DFT results

Task: estimate the ωB97M-V//ωB97X-D3(BJ) result for the gas-phase dissociation Zr(MeCp)(OMe) → Zr(MeCp) + OCH3 (remark: not checked against measurements; a ground state's spin is unsure).
Answer: bond dissociation energy at 0 K 5.18 eV

Task: estimate the B2GP-PLYP-D3(BJ)//ωB97X-D3(BJ) result for the gas-phase dissociation Nb(NtBu)(NEt2) → Nb(NtBu) + NEt2 (remark: not checked against measurements; a ground state's spin is unsure).
Answer: bond dissociation energy at 0 K 3.46 eV

Task: estimate the B2GP-PLYP-D3(BJ)//ωB97X-D3(BJ) result for the gas-phase dissociation MgCpBr → MgCp + Br (remark: not checked against measurements).
Answer: bond dissociation energy at 0 K 4.25 eV

Q: What does r2SCAN-D4//ωB97X-D3(BJ) give for cleavage of the Te(OH)–O bond in gas-phase TeO(OH) (remark: not checked against measurements)?
A: The bond dissociation energy at 0 K is 4.03 eV.

Q: What does CCSD(T)//ωB97X-D3(BJ) give for the gas-phase dissociation Mo(NCMe)2 → Mo(NCMe) + MeCN (NCMe: acetonitrile) (remark: not checked against measurements)?
A: The bond dissociation energy at 0 K is 0.45 eV.

Q: What does CCSD(T)//ωB97X-D3(BJ) give for the gas-phase dissociation AlH2(OSiMe3) → AlH2 + OSiMe3 (remark: not checked against measurements)?
A: The bond dissociation energy at 0 K is 5.90 eV.

Q: What does ωB97M-V//ωB97X-D3(BJ) give for the gas-phase dissociation AgCl(PMe3) → Ag(PMe3) + Cl (remark: not checked against measurements)?
A: The bond dissociation energy at 0 K is 4.62 eV.

Q: What does ωB97M-V//ωB97X-D3(BJ) give for cleavage of the HfCl3(NH3)–Cl bond in gas-phase HfCl4(NH3) (remark: not checked against measurements)?
A: The bond dissociation energy at 0 K is 5.18 eV.